Computed values

When InSn4 [P6/mmm, #191] is calculated with r2SCAN meta-GGA, the ΔEf is 0.10 eV per atom.
We ran r2SCAN+U on inverse spinel Co2MnO4 [Imma, #74] and found that its ΔEf is -1.56 eV per atom.